First-principles data

Formula	System	Theory	Remark	Most stable charge state over the full Ge bandgap [e]
oxygen vacancy near the GeO$_{2}$/Ge(111) interface	1.4 Å from interface 1 in a-GeO$_{2}$, coordinated by 2 Ge	hybrid DFT (HSE06)	one site in one model; shallow levels aren't counted	0.00